Simulation summary

compound	space group	case	theory	remark	result
Pd<sub>3</sub>Sn	Fm-3m	constrained to the Ni<sub>3</sub>Sn lattice	DFT-LDA	-	density of states within about 0.2 eV of the Fermi level 0.310 states/eV per atom; mean Fermi velocity 10.42 10⁵ m/s
In3PSb2	Cm	-	HSE06 hybrid DFT	-	theoretical band gap 0.00 eV
ordered Cd<sub>0.25</sub>Zn<sub>0.5</sub>Hg<sub>0.25</sub>Se	I-4	-	GGA-PBEsol	-	volume 25.3 Å³ per atom
RuNiCo<sub>4</sub>	C2/m	constrained to the RuIrCo<sub>4</sub> lattice	GGA-PBEsol	-	density of states within about 0.2 eV of the Fermi level 1.487 states/eV per atom; spin polarisation near the Fermi level -55.72 %; largest spin moment on one atom 1.951 μB
Y<sub>5</sub>Ge<sub>3</sub>	P6<sub>3</sub>/mcm	at 1.5 GPa	PET-OMat-S (machine-learned potential)	-	volume 24.7 Å³ per atom
La4BiS7	P-4m2	-	HSE06 hybrid DFT	-	volume 23.9 Å³ per atom
TiTa5Ge3	R3	+1.6% biaxial strain in the (0001) plane	HSE06 hybrid DFT	-	volume 18.1 Å³ per atom
TaWCo<sub>3</sub>Ni<sub>3</sub>	Amm2	-	HSE06 hybrid DFT	-	elastic Debye temperature 464.1 K
HfZnMn	I4mm	-	r2SCAN meta-GGA	doubtful: it relaxed to a cell whose proportions differ from the given one's by over 8%	net magnetic moment 0.00 μB per atom
Al3S4	C2/m	-	vdW-DF2	doubtful: it includes the strain energy of another functional's geometry	formation energy -1.11 eV per atom
Co<sub>4</sub>Ni	Immm	(100) in-plane biaxial strain of +2%	GGA-PBEsol	-	net magnetic moment 1.43 μB per atom
MgZnInAl<sub>2</sub>	I4mm	-	DFT-LDA	doubtful: it includes the strain energy of another functional's geometry	formation energy 0.02 eV per atom
SrPd<sub>2</sub>SnP	I4mm	-	r2SCAN meta-GGA	-	density of states within about 0.2 eV of the Fermi level 0.419 states/eV per atom
Au<sub>6</sub>Al	R-3	at 20 GPa	GGA-PBEsol	-	density of states within about 0.2 eV of the Fermi level 0.286 states/eV per atom
Hf<sub>2</sub>AlN	R3m	-	vdW-DF2	-	volume 16.6 Å³ per atom
NiAlCl<sub>6</sub>	C2/m	-	HSEsol	-	theoretical band gap 0.98 eV
Mg<sub>4</sub>HgPbSe<sub>4</sub>Te<sub>2</sub>	Cm	-	HSE06 hybrid DFT	-	volume 30.7 Å³ per atom
Sn<sub>2</sub>Se<sub>3</sub> (tin sesquiselenide)	C2/c	-	r2SCAN meta-GGA	doubtful: the gap is so narrow that the bands may be inverted	hole mass (harmonic mean over directions) 0.334 m_e
CoNiP	P4/nmm	(100) in-plane biaxial strain of +1.5%	r2SCAN meta-GGA	doubtful: the average over energy may be far from the value at the Fermi level itself, and can even change the other way	density of states within about 0.2 eV of the Fermi level 0.176 states/eV per atom
PbZnSnS<sub>3</sub>	P3m1	constrained to the PbCdSnS<sub>3</sub> lattice	N12-SX	-	theoretical smallest direct gap 0.884 eV
PbSi<sub>6</sub>C<sub>3</sub>Ge<sub>4</sub>	Cm	-	GGA-PBEsol	-	density 5.078 g/cm³; mean distance to the nearest neighbour 2.144 Å; lattice constant a 10.97 Å; lattice constant b 3.178 Å; lattice constant c 13.24 Å; β of the conventional cell 95.49 °
NiMoO<sub>3</sub>	R-3	-	PBEsol+DMFT	-	largest lasting moment of a d shell in the paramagnet 1.727 μB; largest instantaneous moment of a d shell 1.838 μB
Cr2Rh3	I4/mmm	+4.5% shear strain between [110] and [001]	OFR2	-	density of states within about 0.2 eV of the Fermi level 0.987 states/eV per atom
V<sub>3</sub>SnO<sub>8</sub>	P2	-	MACE-MPA-0 (machine-learned potential)	without LO-TO splitting	highest zone-center phonon frequency 697 cm⁻¹
RuPtNi<sub>2</sub>Ge<sub>2</sub>	P4mm	-	SevenNet-0 (machine-learned potential)	-	formation energy -0.32 eV per atom
C<sub>5</sub>H<sub>8</sub>NO<sub>3</sub>PS	P2<sub>1</sub>/c	at 1.5 GPa	DFT-LDA	doubtful	mean electron effective mass 7.00 electron masses
MnFeCo<sub>2</sub>Ge<sub>2</sub>	Pmc2<sub>1</sub>	-	MGGAC	-	net magnetic moment 1.23 μB per atom
Zr<sub>7</sub>Mo	I4/mmm	-	vdW-DF-C09	-	density of states within about 0.2 eV of the Fermi level 1.592 states/eV per atom
UNI	P4/nmm	-	PBEsol+U+D3(BJ)	doubtful: it relaxed to a cell whose proportions differ from the given one's by over 8%	density of states within about 0.2 eV of the Fermi level 0.322 states/eV per atom; spin polarisation near the Fermi level 100 %; largest spin moment on one atom 1.753 μB
YCo<sub>2</sub>As<sub>2</sub>	I4/mmm	-	r2SCAN meta-GGA	-	formation energy -0.73 eV per atom
stishovite (silicon dioxide)	P4<sub>2</sub>/mnm	-	GGA-PBEsol	-	energy relative to the P3121 structure 59.10 meV/atom
ScRh4In3	R-3m	-	HSE06 hybrid DFT	-	theoretical band gap 0.00 eV